DFT results

r²SCAN gives Nb12O29 [C2/m] (remark: the magnetic order is undecided) a largest atomic moment of 0.10 μB, a magnetisation of 0.03 T, a size of the spin polarisation at Fermi level of 57 % and a lead of parallel spins over the best other order of 7 meV per magnetic atom. r²SCAN, with HSE06's ε∞ predicts that copper zinc tungsten oxide (CuZnW₂O₈) [P1̄] has a static permittivity of 17.0. r²SCAN+rVV10 gives a (010)-oriented surface of Li₂Tl₂GeTe₄ [Ibam] an ionization energy of 5.42 eV. r²SCANh predicts that strontium tin oxide (Sr₃Sn₂O₇) [Cmcm] has a calculated least direct gap of 4.22 eV, a density of 6.02 g/cm³ and an energy above competing phases of 1 meV/atom. PBEsol, with independent particles gives lanthanum magnesium nitride (La₃MgN) [Pm3̄m] (gap: HSE06, wavelength: 365, period: 100, width: 30, height: 150) a film's refractive index n at 365 nm of 1.76 and a film's extinction coefficient k at 365 nm of 1.72. Experiment gives Be2C (Fm-3m) a thermal conductivity of 20.9 W/(m K) (ceramic, 293 to 697 K, hot-pressed or sintered) and a thermal conductivity of 20.9 W/(m K) (cubic). r²SCAN gives antifluorite beryllium carbide a lattice thermal conductivity along a at 300 K by the Boltzmann equation in r2SCAN of 108.89 W/(m K), a lattice thermal conductivity along b at 300 K by the Boltzmann equation in r2SCAN of 108.89 W/(m K), a lattice thermal conductivity along c at 300 K by the Boltzmann equation in r2SCAN of 108.89 W/(m K), a free path beyond which half of the heat is carried at 300 K by the Boltzmann equation in r2SCAN of 62.9 nm, a mean lattice thermal conductivity with one isotope of each element at 300 K by the Boltzmann equation in r2SCAN of 109.97 W/(m K) and a share of the heat-carrying phonons' scattering that is by four-phonon collisions at 300 K by the Boltzmann equation in r2SCAN of 8.1 %. r²SCAN predicts that TiP3O9 [Cc] has a shear modulus of 41 GPa and a Young's modulus of 97 GPa. HSE gives TbAgOSe [P4/nmm] (remark: 4f levels left out) a calculated least direct gap of 1.98 eV and a calculated band gap with spin-orbit coupling of 1.88 eV. r²SCAN predicts that LaAu2 [P6/mmm] (no spin) has a shear modulus of 16.1 GPa and a Young's modulus of 45.5 GPa. r²SCAN+rVV10 predicts that the (331) surface of Cd4TeS3 [P-43m] has a surface energy of 0.59 J/m2. r²SCAN+rVV10 gives silver antimonide (AgSb₃) [R3̄m] a bulk modulus of 70 GPa. r²SCAN+rVV10 predicts that CdGa₄As₄S [Cm] has a net moment of 0.00 μB/atom.